{"compound": "TiAgZn2", "space_group": "Fm-3m", "method": "DFT-HSE06", "average volume per atom [Å^3/atom]": 15}
{"compound": "Ge2Mg", "space_group": "No. 166", "method": "LDA (VWN)", "density of states within about 0.2 eV of the Fermi energy [states/eV per atom]": 0.268, "mean Fermi speed [10⁵ m/s]": 7.913}
{"compound": "CdHgS4Zn2", "space_group": "No. 39", "method": "DFT-PBEsol", "electron effective mass [m_0]": 0.11}
{"compound": "MnNPb2Sb", "space_group": "No. 123", "system": "in the Pb2CaNSb lattice", "method": "DFT-HSE06", "magnetization M [μ_B/atom]": 1.0}